Simulation summary

Task: estimate the hybrid DFT (HSE06) result for Sr$_3$PuO$_6$ (R$\bar{3}$, no. 148).
Answer: computed least direct gap 2.80 eV

Q: What does hybrid DFT (HSE06) give for CoCrO$_4$ (Cmcm, no. 63)?
A: The computed least direct gap is 2.61 eV.